First-principles data

According to r²SCAN+rVV10, an isolated slab with 6 metal-atom layers built from bulk P21/c Hf₀.₅Zr₀.₅O₂ in the (1̄11) orientation (Hf and Zr in alternate planes, with 2 H2O taken up on each face, doped with 1 Si for Hf per 44 Å² cell, dopants in the second cation layer at the face with the higher vacuum level before doping) (remark: this method missed its lab check) has an energy change on moving Si from the middle of the film to this site (negative if favorable) of -0.386 eV per Si.